Zr$_{2}$SeTe$_{3}$ (P$\bar{3}$m1)
functional: rVV10
formation energy: -0.95 eV/atom

Ba4Bi7Sb (P2/m)
functional: MACE-MPA-0 (machine-learned potential)
formation energy: -0.59 eV/atom

strontium calcium telluride SrCa$_{2}$Te$_{3}$ (P$\bar{3}$m1)
functional: PET-OMAD-S (machine-learned potential)
formation energy: -1.68 eV/atom

Ta-Nb-W compound TaNbW$_{2}$ (F$\bar{4}$3m)
functional: HSE06
formation energy: -0.06 eV/atom

Pd-Pt-Co-Al compound Pd$_{4}$Pt$_{2}$CoAl$_{2}$ (Cm)
functional: PET-OMat-S (machine-learned potential)
formation energy: -0.55 eV/atom

Mo-Al compound MoAl$_{2}$ (Cmcm)
functional: HSE06
remark: doubtful: it includes the strain energy of another functional's geometry
formation energy: -0.35 eV/atom

Sr$_{2}$BiSbV$_{2}$O$_{10}$ (P1)
functional: PBEsol
formation energy: -2.36 eV/atom

SbS$_{2}$ (C2/m), nanosheet, layer number N = 1
functional: r2SCAN+D4
remark: doubtful: it includes the strain energy of another functional's geometry
formation energy: -0.17 eV/atom

In5SnSb2AsTe (P1)
functional: PBEsol
formation energy: -0.10 eV/atom

Ni-Au compound NiAu$_{2}$ (C2/m)
functional: MACE-MPA-0 (machine-learned potential)
formation energy: 0.07 eV/atom

potassium silver nickel bromide K$_{2}$AgNiBr$_{6}$ (R$\bar{3}$)
functional: mBEEF
remark: doubtful: it includes the strain energy of another functional's geometry
formation energy: -1.11 eV/atom

palladium gold antimonide Pd$_{5}$Au$_{2}$Sb (I4/mmm)
functional: PET-OMat-S (machine-learned potential)
formation energy: -0.28 eV/atom